Simulation summary

We ran r²SCAN on Hf₂TiSiC₄ [P3m1, trigonal] and found that its electron band mass is 0.54 m_e.

When Na₂RbRhCl₆ [R3, rhombohedral] is calculated with r²SCAN (remark: doubtful), the electron band mass is 3.54 m_e.